DFT results

crystal; system; theory; remark; result
bare W(110) versus amorphous Si3N4 with 4.3 NH2 and 4.3 NH per nm²; "initial uptake of MoCl5 after the inhibitor bis(dimethylamino)dimethylsilane (100 Pa; a layer with a one-molecule gap in each cell wherever it stays), precursor at 10 Pa"; transition-state theory on rev-vdW-DF2//r2SCAN+rVV10 (no better than guessing on published processes); "this method missed its lab check on sticking probabilities; first steps on ideal surfaces, not a film's selectivity; one patch of a glass that a learned potential made; the slab has a lower form; this approach missed its lab check on selectivity; uptake on Si3N4 may be too high; uptake on W(110) may be too high"; "log10 of the uptake rate on W(110) over that on Si3N4 (250 °C) 0.0; log10 of the uptake rate on W(110) over that on Si3N4 (400 °C) 0.5"
InGaZnO4 in the amorphous phase; "Zn atom (neighbours O at 1.95, 1.98, 2.07 and 2.11 Å; H at 1.69 Å; nearest metal Zn at 2.72 Å; 1.69 Å from the defect) at interstitial H (charge 0; as H on metal; nearest metals Zn at 1.7 Å, Ga at 2.2 Å, Zn at 2.8 Å, Ga at 2.8 Å and Ga at 3.0 Å)"; DFT-r2SCAN; "a learned potential made the glass; the isotropic part lacks core polarization; this form is never the stable one in HSE06"; "isotropic ⁶⁷Zn hyperfine coupling -61.4 MHz; principal ⁶⁷Zn hyperfine value (smallest in size) -45.4 MHz; principal ⁶⁷Zn hyperfine value (middle in size) -57.4 MHz; principal ⁶⁷Zn hyperfine value (largest in size) -81.3 MHz"
amorphous In-Ga-Zn oxide (In:Ga:Zn = 3:1:2); "O atom (bonded to 2 In and 2 Zn; 2.98 Å from the defect) at interstitial H (charge -1; as H on metal; nearest metals In at 1.8 Å, In at 2.0 Å, In at 2.8 Å, In at 3.0 Å and In at 3.4 Å)"; HSE06 on r2SCAN geometries; "such values missed their lab check; a learned potential made the glass; usually not the lowest form at this charge; includes a lasting rearrangement of the glass"; quadrupole coupling C_Q of ¹⁷O -2.70 MHz
pristine Ta(110); ordered monolayer of the carboxylic acid C5H10O2 (R-COOH → RCOO* + ½ H2, R = butyl), 4.35 molecules per nm², 1 per cell; rev-vdW-DF2; "this kind of calculation missed its lab check; such tilts were far too large; a carboxylate has bent over, and binds through its carbon too"; tilt of the tails from the surface normal 46 degrees